First-principles data

DFT-r2SCAN predicts that Zn2SnSe2S2 (C2) has a volume of 24.2 Å³/atom.
MACE-MPA-0 (machine-learned potential) gives SnCaAg2Cl6 (R3) (remark: without LO-TO splitting) a highest zone-center phonon frequency of 222 cm-1.
SevenNet-0 (machine-learned potential) gives LaCdRbF6 (P312) an elastic constant C44 of 9.54 GPa, a Poisson's ratio (Hill average) of 0.301, a longitudinal speed of sound in a polycrystal of 2.993 km/s, a transverse speed of sound in a polycrystal of 1.595 km/s and an elastic Debye temperature of 187.7 K.
rev-vdW-DF2 predicts that Zr3Y (Pmm2) has a volume of 24.7 Å³/atom.
PET-MAD-S 1.6 (machine-learned potential) predicts that Mg2GeSn (I4/mmm) (remark: without LO-TO splitting) has a highest zone-center phonon frequency of 235 cm-1.
HLE17 gives CaMgSi (F-43m) a mean electron effective mass of 0.52 m_e.
B3PW91 gives Li2ZnSnSe2Te2 (C2) a calculated smallest direct gap of 1.988 eV.
rVV10 predicts that TiNbS4 (P-1) has a volume of 19.7 Å³/atom.
DFT-PBEsol gives Cd2MgAs2 (P-3m1) a shear modulus (Hill average) of 22.48 GPa, a Young's modulus (Hill average) of 59.94 GPa, an elastic constant C11 of 95.60 GPa, an elastic constant C12 of 54.76 GPa, an elastic constant C13 of 34.96 GPa and an elastic constant C33 of 99.56 GPa.
DFT-r2SCAN gives ScBi3As4O16 (P2) a hole mass (harmonic mean over directions) of 0.884 m_e, a highest zone-centre vibration of the computed cell of 832.7 cm⁻¹ and an energy of mixing from BiAsO4 and ScAsO4 in the Pbcn structure of 14.84 meV/atom.
GW (G0W0@r2SCAN) predicts that GaAl3In2As4P2 (Cm) (P = 3 GPa) has a calculated smallest direct gap of 1.537 eV.
PET-OMat-S (machine-learned potential) gives Cu7FeCo2 (Pm) a bulk modulus of 150 GPa.